DFT results

Crystal  System  Functional  Remark  Result
transition state for inward diffusion of B at Al3Sc(111) with mixed Al/Sc termination  1.1 B atoms/nm², between its most stable site up to 2.15 Å deep and that 2.15 to 4.3 Å deep  rev-vdW-DF2  -  B vibrational frequency (lower of two transverse modes, frozen lattice) 500 1/cm; larger of the two boron normal-mode frequencies transverse to the reaction path with the host immobilized 793 1/cm
subsurface interstitial B under the ferromagnetic Co(0001) surface  2.1 B atoms/nm², most stable site 2.15 to 4.3 Å deep  rev-vdW-DF2  -  lowest of the three vibrational frequencies of B (host atoms fixed) 657 1/cm; middle of three vibrational eigenfrequencies with only the B atom free to move 661 1/cm; wavenumber ν̃ of the highest of three localised boron vibrations in a static lattice 711 1/cm
atomic B on the Co/Si-terminated CoSi(100) surface  1.3 B atoms/nm², most stable site  rev-vdW-DF2  run without spin, though it may be magnetic  lowest of the three vibrational frequencies of B (host atoms fixed) 412 1/cm; middle of three vibrational eigenfrequencies with only the B atom free to move 490 1/cm; wavenumber ν̃ of the highest of three localised boron vibrations in a static lattice 764 1/cm
TS for inward diffusion of B at Pt(111)  2.1 B atoms/nm², between its most stable site on the surface and that up to 2.15 Å deep  rev-vdW-DF2  -  B vibrational frequency (lower of two transverse modes, frozen lattice) 595 1/cm; larger of the two boron normal-mode frequencies transverse to the reaction path with the host immobilized 757 1/cm